DFT results

When Na5Sn2 [R-3m] is calculated with r²SCAN, the cell volume per atom is 26.9 Å³/atom.

We ran r2SCAN+rVV10 on corundum-type indium sesquioxide and found that its volumetric mass density is 7.29 g/cm^3, its decomposition energy ΔE_d (compound minus competing phases) is 16 meV per atom and its cohesive energy of the solid is 4.66 eV atom⁻¹. Measurements on it find a density of 7.3115 g/cm³ (α, corundum). Measurements on In2O3 (Ia-3) find a cohesive energy of 4.46 eV per atom (heats of formation).

When Sc2TiO5 [Cmc21] is calculated with Boltzmann equation in the hybrid HSE06, the proportion of lattice thermal conductivity due to interband phonon tunnelling at 300 K (Boltzmann transport, HSE06) is 6.97 %, the κ_ph anisotropy ratio (max/min, 300 K, HSE06-BTE) is 1.24, the HSE06 Boltzmann-transport lattice thermal conductivity κ_l along the poorest-conducting direction at 300 K is 7.99 W m⁻¹ K⁻¹, the average frequency-normalised phonon broadening at 300 K at the HSE06 level is 2.2 % and the orientation-averaged phonon thermal conductivity at 300 K calculated with the HSE06 hybrid functional is 9.17 W m⁻¹ K⁻¹.

We ran an optimally tuned hybrid (PBE-based, with a spin-orbit correction) on Cd₃PI₃ [Pm] and found that its calculated lowest direct band gap minus fundamental band gap from the optimally tuned hybrid is 0.00 eV.

We ran r²SCAN on the (1 0 2) surface of BaMg₂Sn₂ [P4/nmm] and found that its surface energy is 0.67 J/m2.

When Fe₂Zn [I4/mmm] is calculated with r2SCAN+rVV10, the formation enthalpy is 0.04 eV atom⁻¹.

We ran r²SCAN on Ti₄CO [I4̄m2] and found that its G-modulus is 103 GPa and its elastic modulus is 258 GPa.

When Ba₂CuGeSi₂ [Fmmm] is calculated with PBEsol, the resistivity of a square wire of width 8 nm at 300 K is 115.8 micro-ohm cm.

We ran r²SCAN on clinopyroxene magnesium metagermanate [C2/c] and found that its κ_L along the highest-κ direction at 300 K (r2SCAN, BTE) is 18.05 W m⁻¹ K⁻¹.

When AgZn₂BO₄ [I4̄2m] is calculated with r²SCAN, the volumetric mass density is 6.27 g/cm^3, the decomposition energy ΔE_d (compound minus competing phases) is 45 meV per atom and the cohesive energy of the solid is 4.56 eV atom⁻¹.

We ran HSE06 on Ga₄GeS₄ [Pa3̄] and found that its calculated band gap is 2.82 eV.

We ran r²SCAN on the (1 0 2) surface of CuCd₂BS₄ [I4̄] and found that its surface energy is 0.41 J/m2.

We ran r²SCAN on La₃Ga₅O₁₂ (lanthanum gallium garnet) [Ia3̄d] and found that its volumetric mass density is 6.26 g/cm^3, its decomposition energy ΔE_d (compound minus competing phases) is -1 meV per atom and its cohesive energy of the solid is 5.75 eV atom⁻¹.

We ran r²SCAN on the (111) surface of YCuSi2 [Cmcm] and found that its surface energy is 1.08 J/m2.

When BaSrPb₂O₆ [Pmc2₁] is calculated with r²SCAN, the r2SCAN-BTE κ_l ∥ a at 300 K is 2.27 W m⁻¹ K⁻¹, the phonon thermal conductivity along b at 300 K from r²SCAN Boltzmann transport calculations is 2.18 W m⁻¹ K⁻¹, the lattice thermal conductivity κ_L in the c direction at 300 K from the phonon BTE with the r2SCAN functional is 2.24 W m⁻¹ K⁻¹, the κ-weighted median phonon MFP (r2SCAN, BTE, 300 K) is 12.9 nm, the Tr(κ_L)/3 of the isotopically pure material at 300 K (BTE, r2SCAN functional) is 2.23 W m⁻¹ K⁻¹ and the four-phonon (4ph) share of scattering among the phonons responsible for heat transport at 300 K from the Peierls–Boltzmann equation in r2SCAN is 13.3 %.

We ran optB86b-vdW on HfTaSe [P4/nmm] and found that its net magnetic moment μ is 0.00 Bohr magnetons per atom.

We ran Boltzmann equation in r2SCAN+U+rVV10 on VOCl (vanadium oxymonochloride) [Pmmn] and found that its coherence fraction κ_C/κ_L at 300 K (r2SCAN+U, BTE) is 0.97 % and its avg. phonon Γ/ω (r2SCAN+U+vdW, 300 K) is 1.3 %.

We ran r²SCAN on CaAl₂O₄ (calcium monoaluminate) [P2₁/m] and found that its ion-clamped dielectric constant is 3.08, its min. optical phonon freq. is 157 cm⁻¹, its ω_max(Γ) with LO–TO splitting is 843 cm⁻¹ and its Pekar factor 1/ε_∞ − 1/ε_0 is 0.223.

We ran r2SCAN+rVV10, from the Fermi surface on Sn₄SbTe₇ [P3̄m1] and found that its ⟨ħω_p⟩ is 2.53 eV.

When ErNiSn₄ [Cmmm] is calculated with r²SCAN, the formation enthalpy is -0.32 eV atom⁻¹.

We ran r²SCAN on In₂Si₂O₇ (indium pyrosilicate) [P2₁/c] and found that its compression modulus is 157 GPa.

We ran r2SCAN+rVV10 on CoPSe [Pbca] and found that its κ_L along the highest-κ direction at 300 K (r2SCAN, BTE) is 28.91 W m⁻¹ K⁻¹.

When CaAl₄O₇ (monocalcium dialuminate) [C2/c] (temperature: 300, mass of: Ca, mass: 112.4) is calculated with Boltzmann equation in r2SCAN, with Ca's mass set to 112.4, the off-diagonal share of the phonon thermal conductivity at 300 K from r2SCAN Boltzmann transport with one atomic species assigned a different mass is 7.48 %, the relative weight of four-phonon processes in the scattering of heat-conducting phonons at 300 K after changing the mass of one atomic species (r2SCAN Boltzmann transport) is 5.6 %, the phonon MFP at 50% κ_L accumulation at 300 K from the r2SCAN BTE with the atomic mass of one element modified is 36.4 nm, the κ_ph,a (300 K, r2SCAN BTE, modified mass for one atomic species) is 6.73 W m⁻¹ K⁻¹, the b-direction κ_ph at 300 K from the Peierls–Boltzmann equation at the r²SCAN level, with one element assigned a different atomic mass is 6.69 W m⁻¹ K⁻¹ and the phonon thermal conductivity in the c direction at 300 K from the BTE with r2SCAN force constants and one element assigned a different mass is 9.42 W m⁻¹ K⁻¹.

We ran r²SCAN on CaCu₉Cd₂ [P4/mbm] and found that its net magnetic moment μ is 0.00 Bohr magnetons per atom.